formula, system, functional, remark, result
gas-phase protolysis Nb(N(CH3)2)5 + CH3CH(CH3)OH → Nb(CH3CH(CH3)O)(N(CH3)2)4 + HN(CH3)2, -, PBE0-D3(BJ)//ωB97X-D3(BJ), the same calculation in ωB97M-V missed its lab check on transition metals' reaction enthalpies, H(products) − H(reactants) at 298 K -58.4 kJ/mol
gas-phase protonolysis WOCl4 + CH3C(O)OH → WO(CH3C(O)O)Cl3 + HCl, -, CCSD(T)//ωB97X-D3(BJ), the same calculation in ωB97M-V missed its lab check on transition metals' reaction enthalpies, H(products) − H(reactants) at 298 K -27.9 kJ/mol
reaction of MoO2I2 with SiHCl3 to form MoO2(SiCl3)I and HI in the gas phase, -, PW6B95-D3(BJ)//ωB97X-D3(BJ), "not checked against measurements; a species has a lower, rearranged form", H(products) − H(reactants) at 298 K 117.6 kJ/mol
the gas-phase insertion Al(CH3)2Cl + GeH2 → Al(GeH2Cl)(CH3)2, -, ωB97M-V//ωB97X-D3(BJ), the bond is only partly broken in the product, H(products) − H(reactants) at 298 K -104.0 kJ/mol; reaction Gibbs energy ΔrG at 100 °C and 1 bar -44.1 kJ/mol; reaction Gibbs energy ΔrG at 200 °C and 1 bar -28.2 kJ/mol; reaction Gibbs energy ΔrG at 300 °C and 1 bar -12.6 kJ/mol; reaction Gibbs energy ΔrG at 400 °C and 1 bar 2.8 kJ/mol
the gas-phase ligand exchange SiH2(CH3)(N(CH3)2) + SiH4 → SiH3N(CH3)2 + SiH3CH3, -, PBE0-D3(BJ)//ωB97X-D3(BJ), not checked against measurements, H(products) − H(reactants) at 298 K 6.0 kJ/mol
the gas-phase protolysis Ta(CH3)(OH)2Cl2 + H2O → Ta(OH)3Cl2 + CH4, -, CCSD(T)//ωB97X-D3(BJ), the same calculation in ωB97M-V missed its lab check on transition metals' reaction enthalpies, H(products) − H(reactants) at 298 K -140.3 kJ/mol
exchange reaction Si(OCH3)4(g) + Zn(C2H5)2(g) → Si(CH2CH3)(OCH3)3(g) + Zn(C2H5)(CH3O)(g), -, PBE0-D3(BJ)//ωB97X-D3(BJ), not checked against measurements, H(products) − H(reactants) at 298 K 43.4 kJ/mol
Hf(OH)2I2 + H2O → Hf(OH)3I + HI (gas-phase protonolysis), -, CCSD(T)//ωB97X-D3(BJ), the same calculation in ωB97M-V missed its lab check on transition metals' reaction enthalpies, H(products) − H(reactants) at 298 K 15.3 kJ/mol
exchange reaction CuI(g) + SiCl4(g) → CuCl(g) + SiCl3I(g), -, ωB97M-V//ωB97X-D3(BJ), not checked against measurements, H(products) − H(reactants) at 298 K 63.0 kJ/mol; reaction Gibbs energy ΔrG at 100 °C and 1 bar 58.3 kJ/mol; reaction Gibbs energy ΔrG at 200 °C and 1 bar 57.2 kJ/mol; reaction Gibbs energy ΔrG at 300 °C and 1 bar 56.1 kJ/mol; reaction Gibbs energy ΔrG at 400 °C and 1 bar 55.1 kJ/mol
the gas-phase ligand exchange Ti(CH3)2Cp2 + AlH3 → TiH(CH3)2Cp + AlH2Cp, -, PBE0-D3(BJ)//ωB97X-D3(BJ), not checked against measurements, H(products) − H(reactants) at 298 K 80.7 kJ/mol
gas-phase protolysis Sc(Me-amd)Cp2 + N2H4 → Sc(NH2NH)Cp2 + HMe-amd, "HMe-amd: N,N'-dimethylacetamidine, Me-amd: N,N'-dimethylacetamidinate", r2SCAN-D4//ωB97X-D3(BJ), the same calculation in ωB97M-V missed its lab check on transition metals' reaction enthalpies, H(products) − H(reactants) at 298 K 60.2 kJ/mol
AlF3 + PH3 → Al(PH2)F2 + HF (gas-phase protonolysis), -, ωB97M-V//ωB97X-D3(BJ), -, H(products) − H(reactants) at 298 K 123.3 kJ/mol; reaction Gibbs energy ΔrG at 100 °C and 1 bar 118.8 kJ/mol; reaction Gibbs energy ΔrG at 200 °C and 1 bar 117.4 kJ/mol; reaction Gibbs energy ΔrG at 300 °C and 1 bar 115.7 kJ/mol; reaction Gibbs energy ΔrG at 400 °C and 1 bar 113.9 kJ/mol
gas-phase protolysis Ti(CH3)2Cp2 + N2H4 → Ti(NH2NH)(CH3)2Cp + CpH, -, ωB97M-V//ωB97X-D3(BJ), this method missed its lab check on transition metals' reaction enthalpies, H(products) − H(reactants) at 298 K 33.3 kJ/mol; reaction Gibbs energy ΔrG at 100 °C and 1 bar 20.9 kJ/mol; reaction Gibbs energy ΔrG at 200 °C and 1 bar 17.5 kJ/mol; reaction Gibbs energy ΔrG at 300 °C and 1 bar 14.0 kJ/mol; reaction Gibbs energy ΔrG at 400 °C and 1 bar 10.4 kJ/mol
reaction of MoOF4 with Si2Cl6 to form MoO(SiCl3)F3 and SiCl3F in the gas phase, -, ωB97M-V//ωB97X-D3(BJ), not checked against measurements, H(products) − H(reactants) at 298 K -54.3 kJ/mol; reaction Gibbs energy ΔrG at 100 °C and 1 bar -61.3 kJ/mol; reaction Gibbs energy ΔrG at 200 °C and 1 bar -63.6 kJ/mol; reaction Gibbs energy ΔrG at 300 °C and 1 bar -65.9 kJ/mol; reaction Gibbs energy ΔrG at 400 °C and 1 bar -68.2 kJ/mol
gas-phase ligand exchange between SiH3N(CH3)2 and In(CH3)3 to give SiH2(CH3)(N(CH3)2) and InH(CH3)2, -, CCSD(T)//ωB97X-D3(BJ), not checked against measurements, H(products) − H(reactants) at 298 K -21.1 kJ/mol
HfF4 + CH3SH → Hf(CH3S)F3 + HF (gas-phase protonolysis), -, PW6B95-D3(BJ)//ωB97X-D3(BJ), the same calculation in ωB97M-V missed its lab check on transition metals' reaction enthalpies, H(products) − H(reactants) at 298 K 91.5 kJ/mol
W(CH3)4(NH2)2 + NH3 → W(CH3)3(NH2)3 + CH4 (gas-phase protonolysis), -, CCSD(T)//ωB97X-D3(BJ), the same calculation in ωB97M-V missed its lab check on transition metals' reaction enthalpies, H(products) − H(reactants) at 298 K -104.2 kJ/mol
exchange reaction WH2(O)Cl2(g) + AlH3(g) → WH3(O)Cl(g) + AlH2Cl(g), -, PBE0-D3(BJ)//ωB97X-D3(BJ), not checked against measurements, H(products) − H(reactants) at 298 K -59.0 kJ/mol
the gas-phase insertion IrH(PF3)4 + SiH2 → Ir(SiH3)(PF3)4, -, r2SCAN-D4//ωB97X-D3(BJ), the same calculation in ωB97M-V missed its lab check on transition metals' reaction enthalpies, H(products) − H(reactants) at 298 K -282.9 kJ/mol
the gas-phase ligand exchange SiH2(CH2CH3)(N(CH3)2) + Zn(C2H5)2 → SiH(CH2CH3)2(N(CH3)2) + ZnH(C2H5), -, r2SCAN-D4//ωB97X-D3(BJ), not checked against measurements, H(products) − H(reactants) at 298 K -29.2 kJ/mol
HfHI3 + H2 → HfH2I2 + HI (gas-phase protonolysis), -, PBE0-D3(BJ)//ωB97X-D3(BJ), the same calculation in ωB97M-V missed its lab check on transition metals' reaction enthalpies, H(products) − H(reactants) at 298 K 187.9 kJ/mol
the gas-phase insertion Ta(CH3)3Cl2 + SiF2 → Ta(SiF2CH3)(CH3)2Cl2, -, PW6B95-D3(BJ)//ωB97X-D3(BJ), the same calculation in ωB97M-V missed its lab check on transition metals' reaction enthalpies, H(products) − H(reactants) at 298 K -146.1 kJ/mol
GaH(C2H5)2 + H2 → GaH2(C2H5) + C2H6 (gas-phase protonolysis), -, CCSD(T)//ωB97X-D3(BJ), -, H(products) − H(reactants) at 298 K -24.6 kJ/mol
reaction of MoF6 with Si2Cl6 to form Mo(SiCl3)F5 and SiCl3F in the gas phase, -, CCSD(T)//ωB97X-D3(BJ), not checked against measurements, H(products) − H(reactants) at 298 K -68.1 kJ/mol